DFT results

Ba2HgS5 in Pnma / r2SCAN+rVV10 / band-gap shift per unit pressure 0.9 meV/GPa / theoretical ∂E<sub>g</sub>/∂(ln V) -0.03 eV / theoretical a<sub>V</sub> (lowest direct gap) -0.09 eV / B 35.8 GPa
zinc vanadium oxide (ZnV<sub>2</sub>O<sub>4</sub>) in P1 / r2SCAN+U / band-gap shift per unit pressure -10.7 meV/GPa / theoretical ∂E<sub>g</sub>/∂(ln V) 2.02 eV / theoretical a<sub>V</sub> (lowest direct gap) 1.62 eV / logarithmic derivative of the magnetic moment with respect to volume 0.24 / B 190 GPa
NaOH in Pbcm / r²SCAN / band-gap shift per unit pressure 92.5 meV/GPa / theoretical ∂E<sub>g</sub>/∂(ln V) -4.01 eV / theoretical a<sub>V</sub> (lowest direct gap) -4.01 eV / B 43.3 GPa
monoclinic YMn2AlO2(BO3)2 in Pc, #7 / r2SCAN+U / band-gap shift per unit pressure 2.8 meV/GPa / theoretical ∂E<sub>g</sub>/∂(ln V) -0.38 eV / logarithmic derivative of the magnetic moment with respect to volume 0.06 / B 136 GPa
strontium nickel fluoride (SrNiF<sub>4</sub>) in Cmc2<sub>1</sub> / r2SCAN+U / band-gap shift per unit pressure -7.4 meV/GPa / theoretical ∂E<sub>g</sub>/∂(ln V) 0.54 eV / theoretical a<sub>V</sub> (lowest direct gap) 0.54 eV / logarithmic derivative of the magnetic moment with respect to volume 0.02 / B 72.7 GPa
tetragonal Rb2TeI6 in P4/mnc / r2SCAN+rVV10 / band-gap shift per unit pressure -107 meV/GPa / theoretical ∂E<sub>g</sub>/∂(ln V) 1.54 eV / theoretical a<sub>V</sub> (lowest direct gap) 0.78 eV / B 14.4 GPa
Cu2ZnO3 in Pmmn / r²SCAN / band-gap shift per unit pressure -0.5 meV/GPa / theoretical ∂E<sub>g</sub>/∂(ln V) 0.04 eV / theoretical a<sub>V</sub> (lowest direct gap) 0.19 eV / logarithmic derivative of the magnetic moment with respect to volume 0.41 / B 84.5 GPa
C<sub>24</sub>H<sub>16</sub>HgMn<sub>2</sub>N<sub>4</sub>S<sub>6</sub>Sb<sub>2</sub> in P-1 / r2SCAN+rVV10 / band-gap shift per unit pressure -77.2 meV/GPa / theoretical ∂E<sub>g</sub>/∂(ln V) 1.14 eV / theoretical a<sub>V</sub> (lowest direct gap) 1.17 eV / logarithmic derivative of the magnetic moment with respect to volume 0.04 / B 14.8 GPa
SrAl2Ge2O8 in P-3 / r²SCAN / band-gap shift per unit pressure 41.1 meV/GPa / theoretical ∂E<sub>g</sub>/∂(ln V) -3.72 eV / theoretical a<sub>V</sub> (lowest direct gap) -3.72 eV / B 90.5 GPa
CsK4CuAs2 in P63/mmc / r2SCAN+rVV10 / band-gap shift per unit pressure 128 meV/GPa / theoretical ∂E<sub>g</sub>/∂(ln V) -2.39 eV / theoretical a<sub>V</sub> (lowest direct gap) -2.81 eV / B 18.6 GPa
Rb<sub>2</sub>AuSbS<sub>4</sub> in Pbcm / r2SCAN+rVV10 / band-gap shift per unit pressure -124 meV/GPa / theoretical ∂E<sub>g</sub>/∂(ln V) 2.18 eV / theoretical a<sub>V</sub> (lowest direct gap) 1.83 eV / B 17.6 GPa
BaCo<sub>2</sub>(AsO<sub>4</sub>)<sub>2</sub> in R-3 / r2SCAN+U / band-gap shift per unit pressure 27.9 meV/GPa / theoretical ∂E<sub>g</sub>/∂(ln V) -1.52 eV / theoretical a<sub>V</sub> (lowest direct gap) -0.13 eV / logarithmic derivative of the magnetic moment with respect to volume 0.00 / B 54.6 GPa
calcium rhodium oxide (CaRh<sub>2</sub>O<sub>6</sub>) in P-31m / r²SCAN / band-gap shift per unit pressure -13.6 meV/GPa / theoretical ∂E<sub>g</sub>/∂(ln V) 1.32 eV / theoretical a<sub>V</sub> (lowest direct gap) 1.29 eV / logarithmic derivative of the magnetic moment with respect to volume 0.40 / B 96.9 GPa
Mg3TeO6 in R3 / r²SCAN / band-gap shift per unit pressure 48.0 meV/GPa / theoretical ∂E<sub>g</sub>/∂(ln V) -7.24 eV / theoretical a<sub>V</sub> (lowest direct gap) -7.20 eV / B 151 GPa
BiInO3 in C2/c / r²SCAN / band-gap shift per unit pressure -31.9 meV/GPa / theoretical ∂E<sub>g</sub>/∂(ln V) 2.64 eV / theoretical a<sub>V</sub> (lowest direct gap) 2.77 eV / B 82.5 GPa
Ta3P6TeO24 in R3 / r²SCAN / band-gap shift per unit pressure 22.1 meV/GPa / theoretical ∂E<sub>g</sub>/∂(ln V) -1.11 eV / theoretical a<sub>V</sub> (lowest direct gap) -1.09 eV / B 50.4 GPa
Ba<sub>5</sub>(BO<sub>3</sub>)<sub>3</sub>F in Pnma / r²SCAN / band-gap shift per unit pressure 103 meV/GPa / theoretical ∂E<sub>g</sub>/∂(ln V) -5.71 eV / theoretical a<sub>V</sub> (lowest direct gap) -5.71 eV / B 55.3 GPa
C<sub>6</sub>H<sub>10</sub>N<sub>2</sub>S<sub>2</sub> in C2/c / r2SCAN+rVV10 / band-gap shift per unit pressure -103 meV/GPa / theoretical ∂E<sub>g</sub>/∂(ln V) 1.38 eV / theoretical a<sub>V</sub> (lowest direct gap) 1.15 eV / B 13.5 GPa
chromium tin fluoride (CrSn<sub>2</sub>F<sub>6</sub>) in P-1 / r2SCAN+U+rVV10 / band-gap shift per unit pressure -153 meV/GPa / theoretical ∂E<sub>g</sub>/∂(ln V) 3.56 eV / theoretical a<sub>V</sub> (lowest direct gap) 3.37 eV / logarithmic derivative of the magnetic moment with respect to volume 0.03 / B 23.3 GPa
C12H16Cs2N12O16Zn in C2/m / r2SCAN+rVV10 / band-gap shift per unit pressure -37.5 meV/GPa / theoretical ∂E<sub>g</sub>/∂(ln V) 0.91 eV / theoretical a<sub>V</sub> (lowest direct gap) 0.91 eV / B 24.3 GPa
CaAg2P4O12 in P4/nbm / r²SCAN / band-gap shift per unit pressure -7.7 meV/GPa / theoretical ∂E<sub>g</sub>/∂(ln V) 0.64 eV / theoretical a<sub>V</sub> (lowest direct gap) 0.78 eV / B 83.2 GPa
C4H17N2O12P3Zn2 in Pc / r2SCAN+rVV10 / band-gap shift per unit pressure 92.8 meV/GPa / theoretical ∂E<sub>g</sub>/∂(ln V) -3.19 eV / theoretical a<sub>V</sub> (lowest direct gap) -3.32 eV / B 34.4 GPa
vacancy-ordered double perovskite Rb<sub>2</sub>PtI<sub>6</sub> / r2SCAN+rVV10 / band-gap shift per unit pressure -170 meV/GPa / theoretical ∂E<sub>g</sub>/∂(ln V) 2.75 eV / theoretical a<sub>V</sub> (lowest direct gap) 2.64 eV / B 16.2 GPa
RaMnP2O7 in P-1 / r2SCAN+U / band-gap shift per unit pressure 42.3 meV/GPa / theoretical ∂E<sub>g</sub>/∂(ln V) -2.05 eV / theoretical a<sub>V</sub> (lowest direct gap) -2.18 eV / logarithmic derivative of the magnetic moment with respect to volume 0.01 / B 48.5 GPa
K<sub>2</sub>S<sub>2</sub>O<sub>5</sub> in P2<sub>1</sub>/m / r²SCAN / band-gap shift per unit pressure 33.0 meV/GPa / theoretical ∂E<sub>g</sub>/∂(ln V) -0.69 eV / theoretical a<sub>V</sub> (lowest direct gap) -0.95 eV / B 21.0 GPa
barium ruthenium tungsten oxide (Ba<sub>4</sub>Ru<sub>2</sub>WO<sub>12</sub>) in R3m / r²SCAN / band-gap shift per unit pressure -20.5 meV/GPa / theoretical ∂E<sub>g</sub>/∂(ln V) 2.31 eV / theoretical a<sub>V</sub> (lowest direct gap) 2.31 eV / logarithmic derivative of the magnetic moment with respect to volume 0.43 / B 113 GPa
C<sub>12</sub>H<sub>10</sub>Cl<sub>2</sub>CsN<sub>2</sub>O<sub>4</sub> in P-1 / r2SCAN+rVV10 / band-gap shift per unit pressure -76.8 meV/GPa / theoretical ∂E<sub>g</sub>/∂(ln V) 0.96 eV / theoretical a<sub>V</sub> (lowest direct gap) 0.88 eV / B 12.5 GPa
InSb3S6 in Cmc21 / r2SCAN+rVV10 / band-gap shift per unit pressure -16.2 meV/GPa / theoretical ∂E<sub>g</sub>/∂(ln V) 0.33 eV / theoretical a<sub>V</sub> (lowest direct gap) 0.31 eV / B 20.1 GPa
rubidium cadmium chloride (Rb<sub>2</sub>CdCl<sub>4</sub>) in I4/mmm / r2SCAN+rVV10 / band-gap shift per unit pressure 12.3 meV/GPa / theoretical ∂E<sub>g</sub>/∂(ln V) -0.31 eV / theoretical a<sub>V</sub> (lowest direct gap) -2.68 eV / B 25.1 GPa
Y<sub>2</sub>Ag<sub>3</sub>SbSe<sub>6</sub> in C2/m / r²SCAN / band-gap shift per unit pressure -19.1 meV/GPa / theoretical ∂E<sub>g</sub>/∂(ln V) 1.15 eV / theoretical a<sub>V</sub> (lowest direct gap) 0.22 eV / B 60.4 GPa
CaPd(PO<sub>4</sub>)<sub>2</sub> in P-3 / r²SCAN / band-gap shift per unit pressure 19.1 meV/GPa / theoretical ∂E<sub>g</sub>/∂(ln V) -1.38 eV / theoretical a<sub>V</sub> (lowest direct gap) -1.84 eV / B 72.2 GPa
C12H14N2O6P2Zn in P-1 / r2SCAN+rVV10 / band-gap shift per unit pressure -21.5 meV/GPa / theoretical ∂E<sub>g</sub>/∂(ln V) 0.47 eV / theoretical a<sub>V</sub> (lowest direct gap) -0.01 eV / B 21.7 GPa